First-principles data

Formula & Space group & Functional & Remark & Formation energy per atom [eV/atom] & experiment \\
\hline
BiSbSe3 & R3m, rhombohedral & SevenNet-l3i5+D3(BJ) (machine-learned potential) & - & -0.3 & - \\
ordered Sn0.375Si0.125Ge0.5 & P-43m, cubic & optB88-vdW & - & 0.1 & - \\
In6WO12 & R-3, rhombohedral & PBEsol & - & -1.8 & - \\
ordered Hf0.5Zr0.5O2 & I41/a, tetragonal & SevenNet-0 (machine-learned potential) & - & -3.4 & - \\
La3YO6 & Pm & SevenNet-l3i5+D3(BJ) (machine-learned potential) & - & -3.5 & - \\
Ta2Nb4AsP5 & Imm2, orthorhombic & r2SCAN & - & -1.0 & - \\
B1 lead(II) sulfide & - & PBE & - & -0.6 & formation enthalpy = -100.42 kJ/mol, or -0.52039 eV/atom (298.15 K) \\
TiW3Al2C2 & P3m1, trigonal & PBE & doubtful: it includes the strain energy of another functional's geometry & -0.3 & - \\